Q: What does CCSD(T)//ωB97X-D3(BJ) give for the gas-phase dissociative electron attachment e⁻ + CrO2Et2 → Cr(O)Et2⁻ + O (remark: not checked against measurements; a large triples correction)?
A: The thermochemical threshold at 0 K is 4.31 eV.

Task: estimate the HSE06 result for a C dangling bond (backed by three Si) with P in place of the C near the interface of Al2O3 on 4H-SiC(0001) (1.1 Å into the 4H-SiC from interface 2, the C face, (000-1), of 4H-SiC against Al2O3) (remark: one site in one model).
Answer: net spin polarization N↑ − N↓ in charge state 0 0.00 Bohr magnetons, d_min of the P atom (bond to Si, q = 0) 2.166 Å and IAO partial charge on P (charge state 0) -0.29 e

Task: estimate the r²SCAN result for a free-standing 1.18 nm thick (100) film of ScAl (Pm-3m) (7 atomic layers, both faces Al-terminated).
Answer: DOS at EF 0.309 states/(eV atom)

Q: What does harmonic transition-state theory on optB88-vdW//rev-vdW-DF2 give for the reaction Ni(Me-amd)* + H* → Ni* + HMe-amd* on Al-terminated NiAl(100) (HMe-amd: N,N'-dimethylacetamidine, Me-amd: N,N'-dimethylacetamidinate) (remark: the same calculation in rev-vdW-DF2 missed its lab check on barriers)?
A: The log10 of the site-normalized forward rate constant in s⁻¹ at unit coverages, 200 °C is -3.2, the log10 of the site-normalized forward rate constant in s⁻¹ at unit coverages, 300 °C is -0.4, the log10 of the site-normalized forward rate constant in s⁻¹ at unit coverages, 400 °C is 1.6 and the log10 of the site-normalized backward rate constant in s⁻¹ at unit coverages, 300 °C is 2.2.

Q: What does PBEsol ΔSCF on r2SCAN+rVV10 geometries give for a Si atom (bonded to 3 H and N; one of 2 alike) of intact adsorbed trisilylamine on pristine monoclinic HfO₂(001) (coverage 0.95 per nm²) (remark: not checked against measurements; the surface is metastable, as it has a lower form; at best metastable, as a reacted form is lower; a bond of the surface opens)?
A: The ΔBE(Si 2p3/2) vs. Si bonded to 3 H and N in SiH₃(NSi₂H₆)(g) is -0.57 eV.

Task: estimate the HSE06 result for a germanium vacancy close to the Ge(001)/HfO₂ interface (1.8 Å into the Ge from interface 1, the upper (001) face of Ge against HfO2, at a site bonded to 4 Ge) (remark: one site in one model; one charge is only metastable; the defect moves or rebonds away from this site; includes a wider rearrangement of the stack; this method missed its lab check).
Answer: E(+4/+3) − EV, with EV of Ge -0.04 eV, (+4/+3) charge transition level below the CBM of Ge 0.70 eV, (+4/+3) charge transition level above the a-HfO₂ VBM 1.83 eV and trap level (+4/+3) below EC of a-HfO₂ 3.72 eV

Task: estimate the LDA result for the 8-formula-unit KTaO₃ perovskite supercell with 1 Nb substituted for Ta (stress-free) (remark: not checked against measurements).
Answer: energy measured from the phase-separated perovskites 0.875 KTaO₃ + 0.125 KNbO₃ 1.6 meV per formula unit

Q: What does DD-PBE0 give for absorbed moisture (a single H2O, molecular or as two -OH groups) in amorphous indium-gallium-zinc oxide with a metal atom ratio of 2:1:2 (at a site beside a void where it rests at charge 0 as two hydroxyls, with O bonded to Ga at 1.85 Å, Zn at 1.97 Å, and O bonded to Zn at 2.01 Å, In at 2.13 Å) (remark: a learned potential made the glass; not checked against measurements, and a related check on crystals missed; one site in one model)?
A: The E_2OH − E_molecule is -0.46 eV.

Task: estimate the DD-r2SCAN + one-dimensional multiphonon theory with HSE06 coupling result for Al on Si's site next to Pt on Si's site in diamond cubic Si (Fd-3m) (net spin 0 μB at charge +1 and 1 μB at charge 0) (remark: the carrier changes its orbital on the way; from an extrapolated curve; such values missed their lab check badly, and real capture can be far faster).
Answer: direct nonradiative multiphonon hole capture cross section at room temperature, initial charge state 0 8.6e-16 cm²

Q: What does HISS give for interstitial O near the interface of Al2O3 on Si(001) (1.9 Å into the Si from interface 2, the lower (001) face of Si against Al2O3, bonded to 2 Si at charge 0, bonded to 2 Si at charge -2, Fermi level at the VBM of Si, against O2 molecules) (remark: one site in one model; includes a wider rearrangement of the stack; its rebonding leaves an atom further out short of a bond; not converged with the cell's size; its depth differs with its charge; not checked against measurements)?
A: The ΔHf (q = -2) is -0.53 eV.

Q: What does PBEsol give for a single Ga adatom on the Hf(0001) surface (remark: the same calculation in r2SCAN+rVV10 missed its lab check on metal adatoms)?
A: The energy change on adsorbing an isolated atom on the surface (negative if bound) is -3.578 eV.

Task: estimate the LAK on r2SCAN geometries result for an O atom (bonded to 3 In and 1 Zn; 2.53 Å from the defect) at an O vacancy holding two H (charge +2; as one H on metal and a hydroxyl; the missing O was bonded to 2 In and 1 Ga; nearest metals In at 2.0 Å, In at 2.1 Å, Ga at 2.8 Å, Ga at 3.0 Å and Ga at 3.4 Å) in amorphous multicomponent oxide with In, Ga and Zn cations in a mole ratio of 3:2:1 (remark: such values missed their lab check; a learned potential made the glass).
Answer: ¹⁷O quadrupole coupling constant (C_Q) 2.74 MHz